{"compound": "K6AlP3", "space_group": "P2_1/m", "method": "r²SCAN+SOC", "valence spin splitting [meV]": 0.00, "valence spin splitting coefficient α [eV Å]": 0.00, "conduction spin splitting [meV]": 0.00, "conduction spin splitting coefficient α [eV Å]": 0.00}